Calculated properties

Within PBEsol, Pt diffusion in the Ir bulk (remark: the same calculation in r2SCAN missed its lab check) is found to have a migration barrier of the pair of substitutional Pt and a vacancy on Ir sites of 2.79 eV.
Within RPBE, Pt atom migration along the coincidence-matched Ir(111)/TiN(111) heterointerface with Ti-terminated TiN (16:13 supercell match, relative rotation 13.9°, with the strain (0.8% and 0.8%) applied to TiN) (remark: the same calculation in r2SCAN missed its lab check; an idealized interface; metastable, as the host can rebuild around the defect) is found to have a migration barrier of the pair of substitutional Pt and a vacancy on Ir sites (along [-101]) of 2.21 eV and a migration barrier of the pair of substitutional Pt and a vacancy on Ir sites (along [1-21]) of 2.21 eV.